First-principles data

An O atom (bonded to 4 In; 2.45 Å from the defect) at interstitial H (charge -1; as H on metal; nearest metals Zn at 1.7 Å, In at 1.9 Å, In at 2.3 Å, In at 3.1 Å and In at 3.4 Å) in amorphous ternary oxide containing indium and zinc in a mole ratio of 5 to 1 was studied in DFT (r2SCAN) (remark: such values missed their lab check; a learned potential made the glass; usually not the lowest form at this charge), where its electric quadrupole coupling constant C_Q of the O-17 nucleus equals 2.51 MHz and its EFG asymmetry parameter η equals 0.46.
An O atom (bonded to 3 In and 1 Zn; 3.08 Å from the defect) at an O vacancy holding one H (charge +1; as H on metal; the missing O was bonded to 2 In and 1 Ga; nearest metals In at 2.0 Å, Ga at 2.0 Å, In at 2.1 Å, Ga at 3.2 Å and Zn at 3.6 Å) in amorphous In-Ga-Zn oxide (In:Ga:Zn = 2:1:2) was studied in DFT (r2SCAN) (remark: such values missed their lab check; a learned potential made the glass; includes a lasting rearrangement of the glass), where its electric quadrupole coupling constant C_Q of the O-17 nucleus equals -1.34 MHz and its EFG asymmetry parameter η equals 0.48.
Within r2SCAN with semicore states, an O atom (bonded to 1 Ga and 2 Zn at 1.85 to 1.95 Å) in amorphous ternary oxide containing gallium and zinc in a mole ratio of 2 to 1 (undefected host, quenched structure no. 7) (remark: such values missed their lab check; a learned potential made the glass; the sign means little, as η is near 1) is found to have an electric quadrupole coupling constant C_Q of the O-17 nucleus of -5.18 MHz.
An O atom (bonded to 1 In and 2 Ga at 1.81 to 2.21 Å) in amorphous ternary oxide containing indium and gallium in a mole ratio of 1 to 2 (undefected host, quenched structure no. 3) was studied in r2SCAN with semicore states (remark: such values missed their lab check; a learned potential made the glass), where its electric quadrupole coupling constant C_Q of the O-17 nucleus equals -4.71 MHz.
An O atom (bonded to 1 In and 2 Ga; 3.17 Å from the defect) at interstitial H (charge -1; as H on metal; nearest metals Zn at 1.8 Å, In at 1.8 Å, In at 2.7 Å, Zn at 3.3 Å and Zn at 3.3 Å) in amorphous phase of In-Ga-Zn-O with 3:2:1 cation stoichiometry was studied in LAK on r2SCAN geometries (remark: such values missed their lab check; a learned potential made the glass; usually not the lowest form at this charge), where its electric quadrupole coupling constant C_Q of the O-17 nucleus equals 5.11 MHz.
An O atom (bonded to 2 In and 1 Ga at 1.82 to 2.14 Å) in amorphous ternary oxide containing indium and gallium in a mole ratio of 3 to 1 (undefected host, quenched structure no. 5) was studied in r2SCAN with semicore states (remark: such values missed their lab check; a learned potential made the glass), where its electric quadrupole coupling constant C_Q of the O-17 nucleus equals 3.95 MHz.
An O atom (bonded to 1 In, 1 Ga and 1 Zn at 1.92 to 2.06 Å) in amorphous phase of In-Ga-Zn-O with 3:1:1 cation stoichiometry (undefected host, quenched structure no. 7) was studied in r2SCAN with semicore states (remark: such values missed their lab check; a learned potential made the glass), where its electric quadrupole coupling constant C_Q of the O-17 nucleus equals 4.17 MHz.
An O atom (bonded to 1 In and 3 Zn at 2.01 to 2.21 Å) in amorphous ternary oxide containing indium and zinc in a mole ratio of 1 to 2 (undefected host, quenched structure no. 4) was studied in r2SCAN with semicore states (remark: such values missed their lab check; a learned potential made the glass; the sign means little, as η is near 1), where its electric quadrupole coupling constant C_Q of the O-17 nucleus equals -2.79 MHz.
Within HSE06 on r2SCAN geometries, an O atom (neighbours Ga at 1.87 Å (which has 3 O), Zn at 2.08 Å (4 O), In at 2.17 Å (5 O), Ga at 2.29 Å (5 O); 2.87 Å from the defect) at an O vacancy holding two H (charge 0; as two H on metals; the missing O was bonded to 3 Ga; nearest metals Ga at 2.1 Å, Ga at 2.3 Å, Ga at 2.9 Å, Zn at 3.0 Å and Ga at 3.2 Å) in amorphous phase of In-Ga-Zn-O with 1:4:1 cation stoichiometry (remark: such values missed their lab check; a learned potential made the glass; includes a lasting rearrangement of the glass) is found to have an electric quadrupole coupling constant C_Q of the O-17 nucleus of 2.98 MHz and an EFG asymmetry parameter η of 0.37.
An O atom (bonded to 1 In, 1 Ga and 1 Zn at 1.80 to 2.07 Å) in amorphous In-Ga-Zn oxide (In:Ga:Zn = 1:2:1) (defect-free, quenched sample 5) was studied in LAK on r2SCAN geometries (remark: such values missed their lab check; a learned potential made the glass), where its electric quadrupole coupling constant C_Q of the O-17 nucleus equals -4.80 MHz.
Within HSE06 on r2SCAN geometries, an O atom (bonded to 2 In and 2 Zn; 3.27 Å from the defect) at an O vacancy holding one H (charge -1; as H on metal; the missing O was bonded to 4 Zn; nearest metals Zn at 1.7 Å, Zn at 1.8 Å, Zn at 1.9 Å, Zn at 2.1 Å and Zn at 3.2 Å) in amorphous ternary oxide containing indium and zinc in a mole ratio of 1 to 5 (remark: such values missed their lab check; a learned potential made the glass; it may ionize in a larger cell; metals trap two of the electrons, and in HSE06 such forms are almost never as stable as charge +1; the sign means little, as η is near 1) is found to have an electric quadrupole coupling constant C_Q of the O-17 nucleus of 2.80 MHz.
An O atom (bonded to 1 In, 1 Ga and 1 Zn; 2.66 Å from the defect) at an O vacancy with one H 2.4 Å away (charge -1; as H on metal; the missing O was bonded to 2 Ga and 1 Zn; the metals nearest to the vacant site are Zn at 1.4 Å, Ga at 1.4 Å, Ga at 2.0 Å, Zn at 3.4 Å and Zn at 3.7 Å) in InGaZnO4 quenched into the amorphous state at 3 K ps⁻¹ was studied in DFT (r2SCAN) (remark: such values missed their lab check; a learned potential made the glass; it may ionize in a larger cell; metals trap two of the electrons, and in HSE06 such forms are almost never as stable as charge +1), where its electric quadrupole coupling constant C_Q of the O-17 nucleus equals 5.32 MHz and its EFG asymmetry parameter η equals 0.78.